Calculated properties

Q: What does PBEsol give for the (10-10) facet of Ru3Co2 (space group P-3m1) (6.8 Å thick film)?
A: The vacuum work function is 4.9 eV.

Task: estimate the HSE06 result for the (100) facet of Th2NSbO (space group I-4m2) (10.0 Å thick film).
Answer: vacuum work function 2.9 eV

Q: What does MS1 give for a v(Pb)× center (next to 6 S) in Pb7S6Se (space group R-3) (28-atom simulation cell)?
A: The calculated maximum bandgap in the neighbourhood of the Fermi energy is 0.940 eV and the calculated HOMO-LUMO gap is 0.000 eV.

Task: estimate the HISS result for a v(Ta)× center in a sheet of TaOI2 (32-atom simulation cell) (remark: doubtful).
Answer: valence band maximum below the vacuum level 5.6 eV

Q: What does TM give for Ba2Sr2ZnHgBi4 (space group Cm) (remark: doubtful: it includes the strain energy of another functional's geometry)?
A: The mixing enthalpy with respect to Cmc21 BaSrZnBi2 and Cmc21 BaSrHgBi2 is 1.947 meV atom⁻¹.

Task: estimate the HSE06 result for a neutral Te vacancy (next to 2 Cd and 2 Zn) in Cd3ZnSe2Te2 (space group Pmm2) (32-atom cell, from the pure elements).
Answer: formation energy 2.7 eV

Task: estimate the r²SCAN result for a Te(I) center (3-fold site) in Rb2NbBr2I4 (space group C2/m) (substitution level 1/16).
Answer: lattice constant a 10.43 angstrom, lattice constant b 11.77 angstrom, unit-cell edge length c 7.769 angstrom, avg. dopant–NN distance 2.541 angstrom and relative change in volume per atom 0.029 %

Q: What does PBEsol give for Ta2MoCo9 (space group P-3m1)?
A: The DOS within ~0.4 eV of EF is 0.956 states/eV per atom.

Q: What does r²SCAN give for the (110) facet of NbIr4Al5 (space group P4/mmm) (6.3 Å thick film)?
A: The DOS within ~0.2 eV of EF is 0.602 states/eV per atom.

Task: estimate the HSE06+D3 result for a two-dimensional (2D) nanosheet of ZrSnSe4 (space group P2/c) (1L).
Answer: EA 5.4 eV

Q: What does r²SCAN give for a C(O) center in cubic antiperovskite Ca3SnO (substitution level 1/8)?
A: The substitutional energy is 7.6 eV.

Q: What does r²SCAN give for Y3Te2S2 (space group P-1)?
A: The DOS within ~0.4 eV of EF is 0.258 states/eV per atom.